First-principles data

Compound  Symmetry  System  Functional  Remark  Result
cubic FeHf3  Pm-3n  -  r2SCAN meta-GGA  not the ground state  bulk modulus 112 GPa
wolframite-type VInO4  -  biaxially strained by +2.4% in the (001) plane  HLE17  -  theoretical smallest valence-to-conduction band gap at the same k-point 1.648 eV
Ba2Al2O5  P4/mmm  at 5 GPa  HSE06 hybrid DFT  -  theoretical smallest valence-to-conduction band gap at the same k-point 2.677 eV
LuGaB2O6  R-3  -3% biaxial strain in the (0001) plane  HSE06 hybrid DFT  -  theoretical band gap 6.86 eV
Mg2Cd3ZnO6  P2/m  -1.5% uniaxial strain along [010]  r2SCAN meta-GGA  -  electron effective mass m* 0.21 m0
RbCrI3  C2/m  -  DFT (PBEsol)  -  net magnetization 0.80 μ_B/atom
triclinic C22H12S4  P-1  -  r2SCAN+D3(BJ)  doubtful: the cell isn't fully relaxed  theoretical band gap 1.67 eV
Cd3Mg3Se2Te4  Cm  -  HSE06 hybrid DFT  -  crystallographic density D_x 4.636 g/cm3; mean NN distance 2.688 Å; cell parameter a 16.61 Å; lattice parameter b 4.509 Å; c-axis lattice parameter 10.70 Å; ∠(a, c) of the conventional cell 105.5 deg
hexagonal HgAgCa2As2  P-6m2  -  r2SCAN-L  doubtful: it includes the strain energy of another functional's geometry  formation energy from the elements -0.62 eV/atom
trigonal ZnMg5Se3Te3  P3m1  (11-20) in-plane biaxial strain of +1.5%, no out-of-plane cell relaxation  BLYP  -  theoretical smallest valence-to-conduction band gap at the same k-point 1.407 eV
orthorhombic MnK2S2  Ibam  +1.5% strain applied along the [100] axis  DFT (PBEsol)  -  electron effective mass m* 3.83 m0
tetragonal Cu2BeGeS4  I-4  -  HSE06 hybrid DFT  -  theoretical band gap 2.42 eV
tetragonal Nb4O5  P42/nmc  biaxially strained by +2.4% in the (100) plane  r2SCAN meta-GGA  doubtful: two programs disagree under PBEsol  E_strain 15.87 meV/atom
trigonal Co2Fe3  P-3m1  biaxially strained by -4.5% in the (0001) plane  r2SCAN meta-GGA  -  DOS within ~0.2 eV of E_F 0.305 states/eV per atom; spin polarization ratio near the Fermi energy -47.15 %; highest spin moment of any atom 2.966 μB
monoclinic ordered MnSi0.5Ge0.5  P21  biaxially strained by -1.6% in the (001) plane  r2SCAN meta-GGA  -  theoretical band gap 0.00 eV
rhombohedral ordered In0.375Al0.625P0.75As0.25  R3m  -  DFT (PBEsol)  -  m_h* (harmonic average over directions) 0.269 m0